{"compound": "MFM capacitor at 0 V (ferroelectric: Pca21 Hf₀.₅Zr₀.₅O₂ (111), both electrodes: Pt (111))", "system": "6 cation planes thick, ordered alloy, fcc Pt strained to fit the film, abrupt single-domain model, polarization counted from cubic fluorite, with 1/2 O added and 1/2 H added for each outermost cation at its top interface, polarized away from the top interface", "method": "RPBE on r2SCAN+rVV10 geometries", "remark": "the same calculation in HSE06 missed its lab check; an electrode reconstructed", "electron barrier height for polarization directed away from the interface [eV]": 2.65, "Schottky barrier for electrons ΦBn (P toward the contact) [eV]": 2.14, "Φp (P pointing away from the interface) [eV]": 1.48, "hole Schottky barrier height with polarization pointing toward the interface [eV]": 1.99}
{"compound": "indium gallium zinc oxide", "space_group": "P2/m, No. 10", "system": "tungsten incorporated on the indium sublattice complexed with a vacant zinc site, Ga and Zn ordered in rows, charge 0, spin 1/2, on the In site with 6 O at a mean 2.19 Å, about C1 symmetry, nucleus: In with 6 O at 2.14 to 2.24 Å, 3.34 Å from the atom with the most spin", "method": "hybrid DFT (HSE06)", "remark": "sensitive to the k-mesh", "e²Qq/h of ¹¹⁵In [MHz]": 197, "electric field gradient asymmetry parameter": 0.45, "site spin magnetisation (Voronoi-cell integration) [electrons]": 0.011, "Ns↑ − Ns↓ in the atom's PAW sphere [electrons]": 0.010, "p-orbital spin population in the atom's PAW sphere [electrons]": 0.004}
{"compound": "V_Si near the interface of HfO₂-capped SiO₂ on Si(001)", "system": "Si region, 3.0 Å from its upper (001) boundary with SiO₂ (interface no. 1), 4 Si in the site's first coordination shell", "method": "hybrid DFT (HSE06)", "remark": "one site in one model; a nearby site is lower; a lower state of another sort isn't counted; not converged with the cell's size; this method missed its lab check", "vertical charge transition level above the Si VBM (charge +1 → 0) [eV]": 0.34, "structural relaxation energy after vertical charging, q = +1 to q = 0 [eV]": 0.23, "offset ΔQ of the potential energy minima in the configuration coordinate diagram, +1/0 [amu^½ Å]": 8.4}
{"compound": "amorphous HfO2 with 6.7 OH per nm²", "system": "Cl atom (bonded to Ge, and to Hf of the surface) of intact adsorbed GeCl4, coverage 0.84 per nm²", "method": "r2SCAN ΔSCF on r2SCAN+rVV10 geometries", "remark": "its lab check passed, but had no case like this; one small patch, and a learned potential made the glass; at best metastable, as a reacted form is lower", "Cl 2p3/2 binding energy (referenced to the vacuum level of the adsorbate-free surface, calibrated to one measured line) [eV]": 203.10}
{"compound": "m-ZrO₂ (001) slab in vacuum (P21/c, 6 cation layers)", "system": "2×1 surface cell, unpassivated surfaces, 2 Nd_Zr and 1 V_O per 54 Å² supercell, dopants in the first (outermost) cation layer", "method": "r2SCAN+rVV10", "remark": "not checked against measurements; includes a lasting rearrangement of the host", "energy of solution of Nd from hexagonal Nd₂O₃, releasing monoclinic ZrO₂ [eV per Nd]": -0.377, "dopant-induced shift in the vacuum-level step ΔE_vac (dopant side minus far side) [eV]": -1.90}
{"compound": "iridium(IV) oxide", "space_group": "P4₂/mnm, No. 136", "system": "solute Mn atoms, Δμi ≤ 0 and vacancy E_f ≥ 0 as the only bounds on the rich limits, no limits from other compounds", "method": "RPBE on r2SCAN geometries", "remark": "not checked against measurements", "equilibrium interstitial diffusion activation energy Q in the Ir-rich limit, measured from its lowest-energy site [eV]": 4.30, "equilibrium interstitial diffusion activation energy Q in the O-rich limit, measured from its lowest-energy site [eV]": 6.12}
{"compound": "the aqueous cleavage of the Al-O bond of Al(OH)2(H2O)-OSi(OH)3 (a cluster model of a silicate of Al) by Cl⁻", "system": "3 further explicit waters, etchant at 1 mol/L, a path on which the metal first binds the new group", "method": "r2SCAN-D4/SMD//B3LYP-D4", "remark": "this method missed its lab check; includes the metal's uptake of water; the metal may hold too few waters; forms with a further bridge, which can be much lower, were left out", "free energy of TS1 (Al–Cl formation with H transfer) relative to the isolated reactants at 25 °C [kJ/mol]": 12.0}
{"compound": "vacant N site close to the coherent, pseudomorphic Al₀.₅Ga₀.₅N/GaN(0001) interface", "system": "in GaN, 4.2 Å from interface 1 (GaN (0001), Ga face, against Al₀.₅Ga₀.₅N), 4 Ga neighbours", "method": "TASK", "remark": "one site in one model; the same calculation in HSE06 missed its lab check", "effective correlation energy U_eff at charge state +2 [eV]": -0.17, "effective correlation energy U_eff at charge state +1 [eV]": 2.81, "effective correlation energy U_eff at charge state 0 [eV]": 0.04}
{"compound": "C_O+H near the a-SiO₂/a-InGaZnO₄ interface (model 2)", "system": "d_int = 6.6 Å (in a-InGaZnO₄, from interface #1)", "method": "TASK", "remark": "one site in one model; a metastable level in HSE06; the glass itself may hold the carrier; the passivant doesn't stay bonded at the defect; the defect moves or rebonds away from this site; a nearby site is lower; a lower state of another sort isn't counted; includes a wider rearrangement of the stack; an unsure charge correction; its depth differs with its charge; the same calculation in HSE06 missed its lab check", "thermodynamic charge-state transition energy (+5/+4) measured from the valence band top of amorphous InGaZnO₄ [eV]": 0.67}
{"compound": "α-cristobalite SiO₂(101) with a single-silanol density of 4.9 nm⁻²", "system": "band of the antisymmetric C-H stretch of CH3 bonded to Si (4 modes per cell) at the reacting site after the step O-H* + SiMe3(NEt2) → O-SiMe2(NEt2)* + CH4, 1.6 nm² surface cell", "method": "DFT-PBEsol", "remark": "the product may have lower forms", "mean bond length ⟨r⟩ of the stretching bonds [Å]": 1.103}
{"compound": "reaction 8/3 Ni2Al3(s) + NiCp(NO)(g) → 1/3 Al2O3(s) + 19/3 NiAl(s) + AlN(s) + 15/4 C(s) + 5/4 CH4(g)", "method": "r2SCAN+rVV10//rev-vdW-DF2", "remark": "this method missed its lab check, putting depositions too far uphill", "electronic energy change of the reaction, ΔE [eV]": -11.61, "Gibbs reaction energy at 200 °C, all gases at 1 bar each [eV]": -11.47, "Gibbs reaction energy at 300 °C, all gases at 1 bar each [eV]": -11.43, "Gibbs reaction energy at 400 °C, all gases at 1 bar each [eV]": -11.39}
{"compound": "C54 TiSi₂ with Mo substituted on Ti sites at the (113) twin boundary", "system": "substituting on the most open Ti site, one solute atom per 0.72 nm², with a the shortest axis and c the longest", "method": "DFT (r2SCAN)", "remark": "not checked against measurements", "energy of the segregated solute minus that of the solute on a substitutional site in bulk TiSi₂ [eV]": 0.17}
{"compound": "germanium", "system": "substitutional nitrogen complexed with substitutional silicon, at the measured lattice, charge 0, spin 1/2, about Cs symmetry, nucleus: Ge with 4 Ge at 2.45 Å, 4.0 Å from the atom with the most spin", "method": "r2SCAN on HSE06 geometries", "remark": "the isotropic part lacks core polarization", "isotropic ⁷³Ge hyperfine constant [MHz]": -16.1, "⁷³Ge dipolar hyperfine constant T (A∥ = a_iso + 2T) [MHz]": -2.13}
{"compound": "amorphous oxide of In and Zn in the atomic ratio 1:1", "system": "O atom (bonded to 1 In and 3 Zn at 1.89 to 2.21 Å), no defects, quench #5", "method": "LAK on r2SCAN geometries", "remark": "such values missed their lab check; a learned potential made the glass", "¹⁷O quadrupolar coupling constant C_Q [MHz]": 2.19}
{"compound": "elemental silicon", "system": "substitutional sulfur complexed with substitutional sulfur, charge +1, spin 1/2, about D3d symmetry, nucleus: Si with 4 Si at 2.35 to 2.37 Å, 3.8 Å from the atom with the most spin, mean of 12 alike", "method": "DD-PBE0 on HSE06 geometries", "remark": "probably depends on the cell's size; sensitive to the k-mesh", "site spin magnetisation (Voronoi-cell integration) [electrons]": 0.009}
{"compound": "bare alpha-Al₂O₃ (0001)", "system": "intact adsorbed TiF4, adsorption density 0.73 nm⁻²", "method": "r2SCAN on r2SCAN+rVV10 geometries", "remark": "partly dissociated, with a bond stretched by over 18%", "E_vac(with adsorbate) − E_vac(without adsorbate) [eV]": 0.65}
{"compound": "amorphous oxide of In and Ga in the atomic ratio 1:1", "system": "In atom (bonded to 5 O; 3.84 Å from the defect) (the higher in coupling of 2 such) at an O vacancy holding one H (charge +1; as H on metal; the missing O was bonded to 1 In and 2 Ga; nearest metals Ga at 1.6 Å, In at 2.1 Å, Ga at 2.1 Å, In at 3.5 Å and Ga at 3.7 Å)", "method": "DFT (r2SCAN)", "remark": "such values missed their lab check, which had only other elements; a learned potential made the glass", "¹¹⁵In nuclear quadrupole coupling constant (C_Q) [MHz]": 203, "quadrupolar asymmetry parameter ηQ": 0.23}
{"compound": "Be/Zr co-doped rocksalt GaN with 8.33% Be and 8.33% Zr on the cation sites", "system": "σ = 0, single SQS configuration, Ga₄₀Be₄Zr₄N₄₈", "method": "r2SCAN+rVV10", "mean atomic charge of Ga from Bader analysis [e]": 1.74, "mean atomic charge of Zr from Bader analysis [e]": 2.40, "mean atomic charge of Be from Bader analysis [e]": 1.73, "mean atomic charge of N from Bader analysis [e]": -1.79}
{"compound": "surface reaction SiHCl₃_ad → SiCl₃_ad + H_ad on Si-terminated WSi₂(112) (tetragonal phase) in the presence of 8.0 coadsorbed Cl per nm²", "system": "supercell area of 1.24 nm²", "method": "r2SCAN+rVV10//rev-vdW-DF2", "remark": "the same calculation in rev-vdW-DF2 missed its lab check on clean surfaces' barriers; the surface itself rearranges; the layer rearranges into a lower form than its reference; counts from the reactant's rearranged layer; the top may be too high, as its layer is in a higher form than the reactant's; may include a further rebuilding of the surface", "reaction barrier measured from the adsorbed reactant [eV]": 2.95}
{"compound": "gold", "space_group": "Fm-3m, No. 225", "system": "substitutional antimony", "method": "DFT (r2SCAN)", "remark": "not checked against measurements", "dissolution energy of Sb, referenced to bulk Sb [eV]": 0.60}
{"compound": "AlOs", "space_group": "Pm-3m, No. 221", "method": "PBEsol + non-self-consistent spin-orbit coupling on rescaled r2SCAN geometries", "remark": "not checked against measurements", "bulk Sharvin conductance per unit area in the [111] direction at room temperature [×10¹⁵ S/m²]": 1.25}
{"compound": "gaseous InCl2(OEt)", "system": "name: dichloro(ethoxo)indium", "method": "binary-encounter-Bethe (BEB) theory on Hartree-Fock orbitals with an ωB97M-V threshold", "remark": "this method missed its lab check", "maximum total electron ionization cross section σ_max [Å²]": 16.0}
{"compound": "the reaction AlCl* → Al* + Cl* on Al/Rh-terminated RhAl(110) precovered with 5.9 Cl per nm²", "system": "1.01 nm² cell", "method": "optB88-vdW//rev-vdW-DF2", "remark": "this method puts whole depositions too far uphill; an adsorbed state may be short-lived", "energy change of the surface reaction, each species adsorbed on its own [eV]": 1.30}
{"compound": "reaction RuF₂* + H* → RuF* + HF* on the Al/Ru-terminated RuAl(110) surface", "method": "RPBE//rev-vdW-DF2", "remark": "this method puts whole depositions too far uphill", "energy change of the surface reaction, each species adsorbed on its own [eV]": 0.75}